wurtzite GaN in P63mc, platinum substitutional on gallium, charge -1, spin 1, about C3v symmetry, nucleus: Ga with 4 N at 1.93 to 1.95 Å, 6.38 Å from the atom with the most spin, mean of 6 alike by DD-PBE0 on HSE06 geometries (remark: the sign means little, as η is near 1) -> ⁶⁹Ga quadrupole coupling constant 3.41 MHz